Within r²SCAN, a Zn atom (neighbours O at 1.88, 1.96 and 1.97 Å; nearest metal Zn at 2.87 Å; 2.32 Å from the defect) at an O vacancy with one H 4.1 Å away (charge 0; as H on metal; the missing O was bonded to 1 In, 1 Ga and 1 Zn; the metals nearest to the vacant site are In at 2.2 Å, Zn at 2.3 Å, In at 2.5 Å, Zn at 2.5 Å and Zn at 3.2 Å) in amorphous InGaZnO4 quenched at 3 K/ps (remark: a learned potential made the glass; the structure isn't a minimum in HSE06; it may ionize in a larger cell; this form is never the stable one in HSE06) is found to have a local s spin magnetization inside the PAW sphere of 0.010 electrons, a p spin population ρ_p inside the atom's PAW sphere of 0.007 electrons and a spin-up minus spin-down d occupation in the atom's PAW sphere of 0.007 electrons.